When the Fe–Si complex (FeGa–SiGa) in wurtzite GaN [P6₃mc, #186] (charge +1, C1 symmetry) is calculated with RPBE at r2SCAN's lattice, the ⟨d(Si–N)⟩ over 4 N neighbors of the defect Si is 1.780 Å.